reaction of adsorbed RhCl(CO)2 with adsorbed AlH2 to form adsorbed Rh(CO)2 and AlH2Cl on Rh(111) by harmonic transition-state theory on optB88-vdW//rev-vdW-DF2 (remark: the same calculation in rev-vdW-DF2 missed its lab check on barriers; a bond is so stretched that an adsorbate may be little more than its pieces; a ligand is bound by another atom than usual; the barrier may be far too high, as the path may not begin at the reactant's lowest pose; only an estimate, as no saddle converged; further bonds break past the saddle) -> log₁₀(k_−1/s⁻¹), reverse step, per site with θ = 1 for each reacting adsorbate, T = 300 °C 1.2
InAlP2 (P-4m2, tetragonal), Sc substituting for In by DD-RSH-CAM -> distance between Sc and its nearest neighbor P in the 0 charge state 2.52 Å, magnitude of the Sc displacement from its lattice site for defect charge 0 0.01 Å
SiH4 adsorbate on delta-Ni2Si(100) indexed with b < a < c, Ni termination, precovered with CH2CHCH2 at 2.9 nm⁻², slab cell with a surface area of 1.05 nm² by rev-vdW-DF2 (remark: this method missed its lab check on clean surfaces; the layer rearranges into a higher form than its reference, and a lower one may exist) -> ΔE_ads (negative for stable adsorption) -1.27 eV, E_ads − E_ads(clean surface), positive if weaker 0.43 eV
MoOCl4 adsorbed on the Mo(321) surface precovered with 10.8 × 10^14 NH/cm², slab cell with a surface area of 1.11 nm² by optB88-vdW//rev-vdW-DF2 (remark: the same calculation in rev-vdW-DF2 missed its lab check on clean surfaces; the layer rearranges into a higher form than its reference, and a lower one may exist; a pose with a barely broken bond is lower; an adsorbed state may be short-lived) -> ΔE_ads (negative for stable adsorption) -3.84 eV
β-Si3N4, B–Ti complex (B_Si–Ti_Si), charge 0, spin 1/2, about Cs symmetry, nucleus: Si with 4 N at 1.70 to 1.78 Å, 1.78 Å from the atom with the most spin by r2SCAN on HSE06 geometries (remark: the isotropic part lacks core polarization) -> ²⁹Si isotropic hf coupling (A_xx + A_yy + A_zz)/3 23.5 MHz, axial spin-dipolar term b of the ²⁹Si A-tensor (A∥ = a_iso + 2b) 0.35 MHz
substitutional Sb_Si near the interface of Si4O5N2 with an Si(001) substrate, 1.2 Å into the amorphous Si4O5N2 from interface 2, at a site bonded to 1 N + 3 O, Fermi level at the VBM of Si, against rhombohedral Sb and Si by r2SCAN meta-GGA (remark: one site in one model; not converged with the cell's size; not checked against measurements) -> defect formation energy E_f for q = +1 4.41 eV, defect formation energy E_f for q = 0 4.93 eV
clean CaO(100), reaction Ca* + TiF4(g) → [1 Ti in Ca's place, with 2 F adsorbed]* + CaF2(g) at a top Ca atom (originally bonded to 5 O), 1.37 nm² slab cell by rev-vdW-DF2//r2SCAN+rVV10 (remark: not checked against measurements) -> reaction energy for the conversion step -0.08 eV
cubic Sc2O3 (Ia-3, cubic), N–H complex (N_O–H_i), charge state 0 by r2SCAN meta-GGA (remark: such values missed their lab check, which had only other elements) -> Sc 2p initial-state CLS (binding-energy scale, perfect-crystal reference) of one atom at a distance of 2.1 Å from the defect centre -0.23 eV, initial-state ΔE_B(Sc 2p), defective minus perfect crystal, for a single atom 2.2 Å from the defect centre (lower signed value of 2 site types there) -0.22 eV, initial-state Sc 2p core-level binding energy shift relative to the pristine crystal for an atom 2.2 Å from the defect center (higher value of 2 inequivalent site types at that distance) -0.15 eV, Sc 2p initial-state CLS (binding-energy scale, perfect-crystal reference) of one atom at a distance of 2.7 Å from the defect centre 0.14 eV, Sc 2p core-electron binding energy shift ΔCEBE referenced to defect-free bulk (initial-state model, mean of 2 atoms at a distance of 3.3 Å from the defect centre) 0.01 eV, Sc 2p initial-state CLS (binding-energy scale, perfect-crystal reference) of one atom at a distance of 3.4 Å from the defect centre 0.03 eV
amorphous indium zinc oxide with an atomic In:Zn ratio of 1:3, O atom (bonded to 1 In and 3 Zn; 1.96 Å from the defect) at interstitial H (charge +1; as a hydroxyl; nearest metals Zn at 2.3 Å, Zn at 2.5 Å, Zn at 2.5 Å, Zn at 2.5 Å and In at 2.6 Å) by r2SCAN meta-GGA (remark: such values missed their lab check; a learned potential made the glass) -> ¹⁷O quadrupole coupling C_Q (eQV_zz/h) 0.96 MHz, quadrupole asymmetry parameter η 0.76
monoclinic ZrO2 (P21/c, monoclinic), Ca substituting for Zr, charge -1, spin 1/2, about C1 symmetry, nucleus: Zr with 7 O at 2.04 to 2.24 Å, 2.12 Å from the atom with the most spin by HSE06 hybrid DFT (remark: this charge is never the stable one) -> quadrupolar coupling constant of ⁹¹Zr -10.1 MHz, η 0.78, N↑ − N↓ in the atom's Voronoi cell -0.015 electrons, s contribution to the site's PAW-sphere spin magnetisation -0.003 electrons, p-orbital spin population in the atom's PAW sphere -0.001 electrons, d contribution to the site's PAW-sphere spin magnetisation -0.013 electrons
Sb2Te3, Sb primary knock-on atom (PKA), tetradymite, 140-atom cell, T = 0 K, lattice relaxed with r2SCAN+rVV10, knock-on atom with 6 Te neighbours, launched along [-0.84 1 -0.16 -0.28], 14° from pointing straight at a bonded neighbour, 0.8 Å miss distance from the Te atom 3.1 Å ahead, one MD trajectory, recoil energy 10.9 eV by HSE06 on r2SCAN geometries (remark: not checked against measurements) -> highest potential energy of any trajectory frame, referenced to the ideal crystal 6.71 eV
Ga7AlAs8 (F-43m, cubic), Ag substituting for Al, ordered alloy by r2SCAN with HSE06 band edges (remark: a further charge may be stable) -> maximum stable charge state, q_max 0.00 e, lowest thermodynamically stable charge state -2 e